DFT results

At the vdW-DF2 level, Sn3PbS4 (#221) shows a volume of 29.0 Å³ per atom.
According to DFT (LDA), the (11-20) facet of CrP (chromium phosphide) (#194) (6.0 Å film) (remark: doubtful) has a mean distance to the nearest neighbour of 2.192 Å, a distance between the film's outermost nuclei of 4.746 Å and a shortest distance between two atoms of 2.147 Å.
At the PW91 level, a neutral In vacancy defect in InAlAsP (#25) (32-atom cell) (remark: doubtful: the moment doesn't fit the electron count, so bands are partly filled on this k-mesh) shows a net spin moment of the cell of 0.596 μB and a largest spin moment on one atom of 0.084 μB.
At the r2SCAN+rVV10 level, the (11-20) facet of CdHg2SeTe2 (#156) (6.9 Å film) shows an electron affinity of 4.08 eV.